According to r2SCAN, RhLa3Ca (space group Pm-3m) has a bulk modulus of 37 GPa.
At the r²SCAN+SOC level, PbTl2SiO4 (space group Pmn21) shows a r2SCAN gap with the coupling of 1.96 eV.
At the r2SCAN level, NpCe2Ca3N6 (space group C2/m) shows an electron density of states mass of 8.7 m_e, an effective density of conduction states at 300 K of 6.4e+20 per cm³, a distance to the next conduction band of its spin of 0.00 eV, a distance to the conduction bottom of the other spin of 0.08 eV, a hole mass of 7.3 m_e and a hole density of states mass of 7.6 m_e.
At the r2SCAN level, NaLaSe2O6 (space group P21/c) shows a computed least direct gap of 4.12 eV.
At the r2SCAN level, Ga4In2La3 (space group C2/m) (remark: metallic, and in good metals electrons carry most of the heat) shows a bulk over shear modulus of 1.37, a longitudinal sound speed of 4.41 km/s, a transverse sound speed of 2.68 km/s, a mean sound speed of 2.97 km/s, a Debye temperature of 298 K and a minimum lattice thermal conductivity of 0.62 W/(m K).
At the r²SCAN+rVV10 level, the 189Os Mössbauer spectrum of RbOsCl2F6 (space group Pmmn) shows an isomer shift against a source of ¹⁸⁹Ir (Os) of 0.20 mm/s.
At the r2SCAN level, ZrZnMgO4 (space group Imma) shows an electrons per atom (filled shells, Zn 3d) of 10, a band centre from the valence band top (filled shells, Zn 3d) of -4.11 eV, an electrons per atom (filled shells, Zr 4d) of 1.8, a band centre from the valence band top (filled shells, Zr 4d) of -3.12 eV, an electrons per atom (filled shells, O 2p) of 5.2 and a band centre from the valence band top (filled shells, O 2p) of -2.02 eV.
At the r2SCAN level, GaIn2RuBa (space group P4/mmm) shows a volume of 26.1 Å³/atom.